First-principles data

| compound | space group | theory | average interband contribution to Im(ε) in the 800–2500 nm range |
|---|---|---|---|
| Y$_{3}$MgAl$_{2}$ | P$\bar{3}$m1 | r2SCAN meta-GGA | 19 |
| Ti4NiRu | P4/mmm | r2SCAN meta-GGA | 39 |
| Co$_{2}$AuAl$_{3}$ | P4/mmm | r2SCAN meta-GGA | 14 |
| ScTiNi | Pnma | r2SCAN meta-GGA | 31 |
| Y$_{2}$AuZn$_{3}$Al$_{4}$ | P$\bar{4}$m2 | r2SCAN meta-GGA | 28 |
| Tm$_{5}$Ge$_{3}$C | P6$_{3}$/mcm | r2SCAN meta-GGA | 21 |
| Hf$_{6}$ON | R$\bar{3}$ | r2SCAN meta-GGA | 26 |
| Pd$_{3}$B | Pnma | r2SCAN meta-GGA | 44 |